| crystal | symmetry | system | method | remark | relaxation volume (charge -2, Fermi level at the valence band top) [Å³] | relaxation volume (charge -2, Fermi level at the conduction band bottom) [Å³] | slope of the formation energy with tensile biaxial strain in the (001) plane (charge -2, Fermi level at the valence band top) [meV/%] | slope of the formation energy with tensile strain under uniaxial stress along [100] (charge -2, Fermi level at the valence band top) [meV/%] |
|---|---|---|---|---|---|---|---|---|
| HfO2 | Pca21 | Hf-site La neighboring O-site F, charge-state-specific ground-state geometry | DD-r2SCAN | not checked against measurements | 16.4 | 12.8 | -216 | -53 |